monoclinic Lu3BiO3 [#12]; r2SCAN + spin-orbit coupling; valence spin splitting: 0.00 meV; valence spin splitting coefficient α: 0.00 eV Å; conduction spin splitting: 0.00 meV; conduction spin splitting coefficient α: 0.00 eV Å
monoclinic Li2MgPdO4 [#10]; r2SCAN + spin-orbit coupling; valence spin splitting: 0.00 meV; valence spin splitting coefficient α: 0.00 eV Å; conduction spin splitting: 0.00 meV; conduction spin splitting coefficient α: 0.00 eV Å
tetragonal Rb2PtI2Cl4 [#139]; r2SCAN + spin-orbit coupling; valence spin splitting: 0.00 meV; valence spin splitting coefficient α: 0.00 eV Å; conduction spin splitting: 0.00 meV; conduction spin splitting coefficient α: 0.00 eV Å
tetragonal ordered K0.5Li0.5TlCl4 [#82]; r2SCAN + spin-orbit coupling; valence spin splitting: 0.00 meV; conduction spin splitting: 0.00 meV
trigonal SrAgAlF6 [#163]; r2SCAN + spin-orbit coupling; valence spin splitting: 0.00 meV; valence spin splitting coefficient α: 0.00 eV Å; conduction spin splitting: 0.00 meV; conduction spin splitting coefficient α: 0.00 eV Å
pharmacolite (CaHAsO4·2H2O); r2SCAN + spin-orbit coupling; valence spin splitting: 1 meV; conduction spin splitting: 0.00 meV
monoclinic TlCuHgS2 [#13]; r2SCAN + spin-orbit coupling; valence spin splitting: 0.00 meV; valence spin splitting coefficient α: 0.00 eV Å; conduction spin splitting: 0.00 meV; conduction spin splitting coefficient α: 0.00 eV Å
monoclinic C14H14Zr [#9]; r2SCAN + spin-orbit coupling; valence spin splitting: 0.00 meV; conduction spin splitting: 12 meV
C9H13NO3S2 [Pmn21]; r2SCAN + spin-orbit coupling; valence spin splitting: 0.00 meV; conduction spin splitting: 0.00 meV
orthorhombic CoS2 [#62]; r2SCAN + spin-orbit coupling; valence spin splitting: 0.00 meV; valence spin splitting coefficient α: 0.00 eV Å; conduction spin splitting: 0.00 meV; conduction spin splitting coefficient α: 0.00 eV Å
monoclinic Cs2SnS4 [#12]; r2SCAN + spin-orbit coupling; valence spin splitting: 0.00 meV; valence spin splitting coefficient α: 0.00 eV Å; conduction spin splitting: 0.00 meV; conduction spin splitting coefficient α: 0.00 eV Å
monoclinic Ge2OF5 [#12]; r2SCAN + spin-orbit coupling; valence spin splitting: 0.00 meV; valence spin splitting coefficient α: 0.00 eV Å; conduction spin splitting: 0.00 meV; conduction spin splitting coefficient α: 0.00 eV Å
orthorhombic C3H4N6O4 [#33]; r2SCAN + spin-orbit coupling; valence spin splitting: 0.00 meV; conduction spin splitting: 0.00 meV
rhombohedral ordered Ca2Ge0.5Si0.5 [#166]; r2SCAN + spin-orbit coupling; valence spin splitting: 0.00 meV; valence spin splitting coefficient α: 0.00 eV Å; conduction spin splitting: 0.00 meV; conduction spin splitting coefficient α: 0.00 eV Å
rhombohedral Rb2Sn(IO3)6 [#148]; r2SCAN + spin-orbit coupling; valence spin splitting: 0.00 meV; valence spin splitting coefficient α: 0.00 eV Å; conduction spin splitting: 0.00 meV; conduction spin splitting coefficient α: 0.00 eV Å
monoclinic CsHg2Br [#11]; r2SCAN + spin-orbit coupling; valence spin splitting: 0.00 meV; valence spin splitting coefficient α: 0.00 eV Å; conduction spin splitting: 0.00 meV; conduction spin splitting coefficient α: 0.00 eV Å